{"compound": "calcium gold aluminum silicide (CaAu₄Al₈Si)", "space_group": "P4mm, #99", "system": "(103) face, terminated by half a plane of Al over Al and Au", "method": "r2SCAN meta-GGA", "work function φ [eV]": 4.06}
{"compound": "lanthanum titanium germanide (LaTiGe₃)", "space_group": "P6₃/mmc, #194", "system": "(0001) face, terminated by LaGe₃ over Ti", "method": "r2SCAN meta-GGA", "work function φ [eV]": 3.60}
{"compound": "Sr-Ga-Al compound Sr₃Ga₃Al", "space_group": "C2/m, #12", "system": "(201̄) face, terminated by Sr over Sr and SrGa", "method": "r2SCAN meta-GGA", "work function φ [eV]": 2.46}
{"compound": "Mg6GaGe2", "space_group": "Immm", "system": "(011) surface, ending in Mg over Ge, Mg, Mg and Ga", "method": "r2SCAN meta-GGA", "work function φ [eV]": 4.10}
{"compound": "gadolinium cobalt germanide (Gd₃Co₂Ge₄)", "space_group": "C2/m, #12", "system": "(100) face, terminated by Gd over Ge", "method": "r2SCAN meta-GGA", "work function φ [eV]": 3.09}
{"compound": "strontium nickel phosphide (SrNi₂P₂)", "space_group": "I4/mmm, #139", "system": "(101) face, terminated by P over Ni", "method": "r2SCAN meta-GGA", "work function φ [eV]": 4.45}
{"compound": "scandium ruthenium phosphide (ScRuP)", "space_group": "P6̄2m, #189", "system": "(101̄0) face, terminated by Sc over P", "method": "r2SCAN meta-GGA", "work function φ [eV]": 3.56}
{"compound": "A15 vanadium-gallium", "system": "(110) face, terminated by 2 V over V", "method": "r2SCAN meta-GGA", "work function φ [eV]": 3.77}
{"compound": "Sc-Cu compound ScCu₂", "space_group": "I4/mmm, #139", "system": "(001) face, terminated by Sc over Cu", "method": "r2SCAN meta-GGA", "work function φ [eV]": 3.28}
{"compound": "Heusler YPd₂Sn", "system": "(100) face, terminated by 2 Pd over YSn", "method": "r2SCAN meta-GGA", "work function φ [eV]": 4.48}
{"compound": "Dy2Au2In", "space_group": "P4/mbm", "system": "(110) surface, ending in Dy over Au", "method": "r2SCAN meta-GGA", "work function φ [eV]": 3.33}
{"compound": "nickel boride (Ni₇B₃)", "space_group": "P6₃mc, #186", "system": "(0001) face, terminated by 3 B over 3 Ni", "method": "r2SCAN meta-GGA", "work function φ [eV]": 5.38}
{"compound": "Sc₆Se₂S", "space_group": "P2₁/c, #14", "system": "(001) face, terminated by Se over Sc", "method": "r2SCAN meta-GGA", "work function φ [eV]": 2.71}
{"compound": "terbium platinum silicide (TbPt₂Si)", "space_group": "Pnma, #62", "system": "(101) face, terminated by Tb over Tb and Pt₂Si", "method": "r2SCAN meta-GGA", "work function φ [eV]": 3.07}
{"compound": "SrMgAu", "space_group": "Pnma", "system": "(001) surface, ending in Sr over Au", "method": "r2SCAN meta-GGA", "work function φ [eV]": 2.49}
{"compound": "vanadium cobalt boride (V₃Co₂₀B₆)", "space_group": "Fm3̄m, #225", "system": "(111) face, terminated by 3 Co over 3 Co and 3 B", "method": "r2SCAN meta-GGA", "work function φ [eV]": 4.62}
{"compound": "Ti3N", "space_group": "P6322", "system": "(10-10) surface, ending in Ti2N over Ti2N", "method": "r2SCAN meta-GGA", "work function φ [eV]": 3.23}
{"compound": "C15 LuFe₂", "system": "(110) face, terminated by half a plane of Fe over LuFe", "method": "r2SCAN meta-GGA", "work function φ [eV]": 3.68}
{"compound": "Y₄CS₂", "space_group": "Cmmm, #65", "system": "(010) face, terminated by half a plane of Y₂C over Y", "method": "r2SCAN meta-GGA", "work function φ [eV]": 2.77}
{"compound": "zirconium nitride (Zr₈N₅)", "space_group": "P4̄m2, #115", "system": "(101) face, terminated by half a plane of Zr over Zr₂N", "method": "r2SCAN meta-GGA", "work function φ [eV]": 2.86}
{"compound": "lanthanum palladium gold germanide (La₂PdAu₃Ge₄)", "space_group": "P4mm, #99", "system": "(100) face, terminated by LaAu₂Ge₂ over LaPdAuGe₂", "method": "r2SCAN meta-GGA", "work function φ [eV]": 4.15}
{"compound": "Sr-Ca-Ag-Al compound Sr₂CaAg₂Al₇", "space_group": "R3̄m, #166", "system": "(0001) face, terminated by half a plane of Al over Sr", "method": "r2SCAN meta-GGA", "work function φ [eV]": 2.48}
{"compound": "MnP-type palladium monogermanide", "space_group": "Pnma, #62", "system": "(101) face, terminated by Ge over Ge and 2 Pd", "method": "r2SCAN meta-GGA", "work function φ [eV]": 4.83}
{"compound": "Sm-Cu-Sn compound SmCuSn", "space_group": "P6₃mc, #186", "system": "(101̄0) face, terminated by half a plane of Sm over CuSn", "method": "r2SCAN meta-GGA", "work function φ [eV]": 2.26}